Calculated properties

compound  case  functional  ⁶⁹Ga nuclear quadrupole coupling eQV_zz/h [MHz]  EFG asymmetry (V_xx − V_yy)/V_zz  net spin within the atom's Voronoi cell [electrons]  integrated p spin density inside the atomic PAW sphere [electrons]
gallium mononitride (GaN)  pair made of substitutional calcium on the gallium site and substitutional phosphorus on the nitrogen site (Ca_Ga–P_N), charge 0, spin 1/2, about C3v symmetry, nucleus: Ga with 4 N at 1.91 to 2.01 Å, 5.11 Å from the atom with the most spin, mean of 3 alike  hybrid DFT (HSE06)  13.9  0.26  0.001  0.001